Computed values

Zn5CdS4Te2 (Cm, #8) by PBEsol+D3(BJ) (remark: doubtful: it includes the strain energy of another functional's geometry) => mixing enthalpy with respect to Imm2 Zn3S2Te and Imm2 Cd3S2Te 11.78 meV atom⁻¹